Simulation summary

## Mo on Hf's site in a stack of monoclinic HfO2(010) between Mo(110) electrodes, 2.2 angstrom from the electrode's outer atomic plane at interface no. 1, bonding partners 1 Mo and 5 O, 9.4×10¹³ per square centimetre
DFT-PBEsol results
remark: one site in one model
number of electrons transferred from the defect to the electrode (Bader): -0.93
Bader charge of the Mo atom: 0.79 e